HSE06 gives a CaNi2In2(010) slab in C2/m (8.0 Å film) an E_vac − EF of 3.77 eV.